Simulation summary

Compound	Symmetry	Case	Theory	Result
triclinic Hf3 O8 Sn1	P1	gap: G0W0	derived from HSE06, and from the Bethe-Salpeter equation (on r2SCAN's bands, from G0W0's gap), with any spin-orbit correction	lowest bright exciton energy (incl. any SOC shift) 5.44 eV
monoclinic ordered Mg<sub>0.5</sub>Hg<sub>0.5</sub>F<sub>2</sub>	P2<sub>1</sub>/c	(11-1) facet	r2SCAN	E<sub>vac</sub> − E<sub>VBM</sub> 8.09 eV
monoclinic S1 Se2 Zn3	Cc	-	r2SCAN+rVV10	K<sub>0</sub> 72 GPa
orthorhombic Cu1 K1 Sn2	Cmcm	-	linear response in r2SCAN	λ<sub>ep</sub> 0.38
orthorhombic As1 P1 Si1 Zn1	I2<sub>1</sub>2<sub>1</sub>2<sub>1</sub>	-	r2SCAN	high-frequency dielectric constant ε<sub>∞</sub> (r2SCAN) 10.18
cubic C2 Ge1 O6	Pa-3	temperature: 300, mass of: Ge, mass: 47.9	Boltzmann equation in PET-MAD, on a structure that the potential relaxed and DFT didn't, with Ge's mass set to 47.9	off-diagonal share of the phonon thermal conductivity at 300 K (BTE, machine-learned force field, mass of one atomic species changed) 11.00 %; MLP-BTE ratio of four-phonon to total scattering for heat-conducting modes at T = 300 K, with the mass of one atomic species altered 12.0 %; Λ<sub>50</sub> at 300 K (phonon BTE, MLIP, mass of one element changed) 17.5 nm; a-axis phonon thermal conductivity κ<sub>ph</sub> at T = 300 K (Boltzmann transport, machine-learned force field, one element's mass artificially changed) 5.12 W m⁻¹ K⁻¹; κ<sub>ph</sub>,b (300 K, BTE with an ML potential, modified mass for one atomic species) 5.12 W m⁻¹ K⁻¹; c-axis κ<sub>L</sub> at 300 K (MLIP, phonon BTE, one element's mass modified) 5.12 W m⁻¹ K⁻¹
monoclinic In1 O4 Sb1	P2<sub>1</sub>/c	-	r2SCAN	largest principal value of the r2SCAN BTE lattice thermal conductivity tensor at 300 K 26.03 W m⁻¹ K⁻¹
triclinic Fe4 Mn5 O12	P-1	-	r2SCAN+U	site magnetic moment (max.) 3.98 μ_B; magnetisation μ<sub>0M</sub> 0.15 T; energy gain of the FM state over the most stable alternative spin configuration -130 meV per magnetic atom